First-principles data

Compound & Space group & System & Functional & Remark & Calculated VBM–CBM gap [eV] & measured \\
\hline
InGaO3 & Cmc21 & -1% biaxial strain in the (010) plane & LAK & - & 2.7 & unstrained InGaO3 (β-Ga2O3 type, C2/m): band gap 3.3 eV (approximate) \\
Cr3Fe & P63/mmc & - & HSE & doubtful: it relaxed to a cell whose proportions differ from the given one's by over 8% & 0.0 & - \\